Calculations on a (11-20) slab of Ta4CN3 (space group #187) (5.9 Å film) with vdW-DF2 (remark: doubtful) yield a density of states within about 0.2 eV of the Fermi level of 0.548 states/eV per atom.
Calculations on Fe2CoB2 (space group P4/mbm) with r2SCAN (remark: doubtful) yield an elastic constant C44 of 205.3 GPa, a Poisson's ratio (Hill average) of 0.231, a longitudinal speed of sound in a polycrystal of 7.823 km/s, a transverse speed of sound in a polycrystal of 4.626 km/s and an elastic Debye temperature of 742.7 K.
With HSE06, we obtain for Al3Ga3PAs2Sb3 (space group #8) an energy of mixing from Ga6PAs2Sb3 and Al6PAs2Sb3 in the Cm structure of 17.84 meV/atom.
Calculations on HfPt2S2Se4 (space group #12) with SevenNet-l3i5+D3(BJ) (machine-learned potential) yield a bulk modulus of 50 GPa.
Calculations on Zr2AgAl2 (space group #127) with SevenNet-l3i5 (machine-learned potential) (remark: doubtful: it relaxed to a cell whose proportions differ from the given one's by over 8%) yield a shear modulus (Hill average) of 41.63 GPa, a Young's modulus (Hill average) of 108.7 GPa, an elastic constant C11 of 136.2 GPa, an elastic constant C12 of 69.06 GPa, an elastic constant C13 of 77.42 GPa and an elastic constant C33 of 120.2 GPa.
With HSE06, we obtain for a Nb-on-Ta substitution in Ta4WRu3 (space group #139) (1 in 16) a density of states within about 0.4 eV of the Fermi level of 0.577 states/eV per atom.
Calculations on ZrTi2Sn2Se10 (space group #12) with rVV10 yield a density of states within about 0.4 eV of the Fermi level of 0.302 states/eV per atom.
Calculations on a Cd-on-Al substitution (8-fold site) in CoNi2Cu3Al6 (space group #65) (8.33% Cd) with AM05 (remark: doubtful: the smearing may have much effect on the result) yield a net spin moment of the cell of 0.000 μB and a largest spin moment on one atom of 0.000 μB.
Calculations on a neutral vacant Ti site (5-fold site) in Ca4Ti4O11 (space group #6) (38-atom cell) with r2SCAN yield a net spin moment of the cell of 0.000 μB and a largest spin moment on one atom of 0.000 μB.
With rSCAN, we obtain for a (11-20) slab of RbAuTe (space group #194) (9.4 Å film) (remark: doubtful: it includes the strain energy of another functional's geometry) a surface energy of 0.20 J/m2.
Calculations on a P-on-Se substitution (site 2 of 3) in Ga8TeSe3S4 (space group #1) (1 in 6) with rVV10 yield a substitution energy of 1.26 eV.
Calculations on a neutral Al vacancy in K3AlO3 (space group C2/m) (28-atom cell) with HSE06 yield a theoretical widest gap near the Fermi level of 1.834 eV, a theoretical gap between filled and empty levels of 1.703 eV, a net spin moment of the cell of 3 μB and a largest spin moment on one atom of 0.923 μB.